First-principles data

ZrMo3N2 [Amm2] / HISS / volume: 12.8 Å³/atom
NiPSe3 [C2/m], +2.4% biaxial strain in the (001) plane / HSE06 (remark: not the ground state) / calculated E_gap: 1.64 eV; vs observed: unstrained NiPSe3 (C2/m): optical gap = 1.2 eV
ZnPt2In [Pmm2] / BEEF-vdW (remark: without LO-TO splitting) / highest phonon wavenumber at q = 0 (without LO–TO splitting): 177 cm⁻¹
Al2Ga2P2BiSb [Pmm2] / HSE06 (remark: without LO-TO splitting) / highest phonon wavenumber at q = 0 (without LO–TO splitting): 394 cm⁻¹
Sc2N [P63mc] / PBEsol / volume: 15.7 Å³/atom
beta-mercuric sulfide [F-43m] / r2SCAN / E_form: -0.23 eV per atom; vs observed: formation enthalpy = -53.6 kJ/mol (metacinnabar, 298.15 K)
In2AlGaN2Sb2 [Pm] / PBEsol / E_form: -0.05 eV per atom
BAl4Sb5 [Cm] / r2SCAN (remark: doubtful) / direction-averaged optical dielectric constant: 11.37 / n∞ (orientational average): 3.372